Simulation summary

At the r2SCAN level, Cu3W [#225] shows a magnetic moment of 0.00 μB per atom.
At the r2SCAN+U level, Fe3Mn2F13 [#65] shows a shear modulus of 36 GPa and a Young's modulus of 95 GPa.